First-principles data

Calculations on a substitutional lithium impurity at the tungsten site in beta-WP2 (Li doping level: 12.5%) with r2SCAN yield a DOS within ~0.4 eV of EF of 0.235 states/eV per atom.